1. interstitial O in amorphous InGaZnO4 (cooled at 270 K/ps), at a site where it rests at charge 0 as a peroxide ion, with O bonded to Ga at 2.10 Å, In at 2.19 Å, Ga at 2.28 Å, and O bonded to In at 2.22 Å, In at 2.24 Å: HISS (remark: a learned potential made the glass; not checked against measurements, and a related check on crystals missed; one site in one model; includes a lasting rearrangement of the glass) trap depth Ec − Et (-2/0) 1.53 eV, trap level Et − Ev (-2/0) 1.97 eV